DFT results

At the PBEsol level, a Bi(Ca) center in cotunnite-type CaH₂ (substituted fraction x = 1/8) shows a lattice parameter a of 5.701 angstrom, a lattice parameter b of 3.598 angstrom, a lattice constant c of 6.706 angstrom, a ⟨dNN⟩ (dopant site, 9-fold coordination) of 2.479 angstrom and a change in average atomic volume of 0.391 %.
According to PW91, a neutral Siᵢ center in α-cristobalite SiO₂ (Si-rich limit, 24-atom supercell) (remark: doubtful: it includes the strain energy of another functional's geometry) has an E_f of 4.84 eV.
According to TPSS, the (110) rutile ZnF₂ surface (space group P4₂/mnm) (10.2 Å thick film) has an electron affinity χ of 4.69 eV.
According to mBJ, tetragonal MgSnZn₈O₁₀ (space group P4̄) (remark: doubtful) has a hole eff. mass (directional harmonic avg.) of 2.681 mₑ.
At the PBE+D3(BJ) level, a neutral V(Si) center in orthorhombic ordered Sn₀.₅Si₀.₅O₂ (space group Cmmm) (+0.8% biaxial strain in the (001) plane ({001} in the parent tetragonal cell), 24-atom supercell, referenced to the pure elements) (remark: doubtful: it includes the strain energy of another functional's geometry) shows an E_f of 13.34 eV.
At the PET-MAD-S 1.6+D3(BJ) (machine-learned potential) level, the (112̄0) trigonal K₂NaCl₃ surface (space group P3̄m1) (8.6 Å thick film) shows a surface energy σ of 0.38 J/m2.
According to PBEsol, a Cu(Mn) center in tetragonal MnPtSb (space group P4₂/mmc) (12.5% Cu doping) has a D(E) averaged from about 0.4 eV below to about 0.4 eV above EF of 0.491 states/eV per atom, a near-EF spin polarization of -17.84 %, a net μ_spin per cell of 30.59 μ_B and a largest atomic spin magnetic moment of 3.972 μ_B.
At the PBEsol level, the (110) tetragonal ordered RbCl₀.₅I₀.₅ surface (space group P4/mmm) (5.8 Å thick film) shows an ionisation energy of 5.37 eV.